With PBEsol, we obtain for antimony-site gallium (GaSb) in CuSc4C2Sb (P-6m2) (1/4 substitution) a N(E) within ~0.4 eV of E_F of 0.490 states/eV per atom.
Calculations on a neutral Nb vacancy in ZrNbMn4 (F-43m) (24-atom cell) with HSE06 yield a N(E) within ~0.4 eV of E_F of 0.485 states/eV per atom, an electron spin polarization in an energy window around E_F of -9.00 %, a cell spin magnetic moment of 44.23 μB and a largest single-site spin moment (m_max) of 3.492 μB.